H4MgCdO4 in #1 by HSE06 (remark: doubtful: it includes the strain energy of another functional's geometry) → energy of mixing from H2CdO2 and H2MgO2 in the Cm structure 9.816 meV/atom
Ti2VBi in P4/mmm by r2SCAN+SOC → density of states within about 0.4 eV of the Fermi level 0.877 states/eV per atom
HfSn2S5Se in #156 by optPBE-vdW → volume 24 Å³ per atom
Ga3BAs4 in #115, keeping the Ga3BP4 lattice by r2SCAN0 → theoretical band gap 1.8 eV